Simulation summary

At the HSE06@PBE level, the (11-20) surface plane of rhombohedral ordered Mg0.5Zn0.5Te in R3m, no. 160 (thickness t = 6.6 Å) shows an electron affinity of 3.34 eV. At the DFT-PBE level, rhombohedral Fe1 Pd1 in R-3m, no. 166 shows a lattice constant a of 2.718 Å, a lattice constant c of 13.06 Å, a density of 9.677 g/cm³, a mean distance to the nearest neighbour of 2.683 Å and a shortest distance between two atoms of 2.683 Å. At the SevenNet-l3i5 (machine-learned potential) level, wurtzite CdTe shows an energy of formation of -0.47 eV/atom. Experimentally, CdTe (F-43m) has a formation enthalpy of -92.5 kJ/mol (single crystal, 298 K). According to DFT-PBE, LaSiGeTaO8 in I-4m2 (remark: doubtful: it includes the strain energy of another functional's geometry) has an energy of mixing from LaSi2TaO8 and LaGe2TaO8 in the I-4m2 structure of -5.961 meV/atom.